{"compound": "zirconium trisulfide (ZrS₃)", "space_group": "P2₁/m", "system": "Fe at the S position (site 1 of 3), dopant: Fe, 4.17%", "method": "DFT (LDA)", "total spin moment per cell [μB]": 2, "maximum local spin moment [μB]": 2.212}
{"compound": "orthorhombic zinc germanium nitride", "system": "Au at the Zn position, 1 out of 8", "method": "DFT-PBEsol", "remark": "doubtful: the moment doesn't fit the electron count, so bands are partly filled on this k-mesh", "total spin moment per cell [μB]": 0.707, "maximum local spin moment [μB]": 0.199}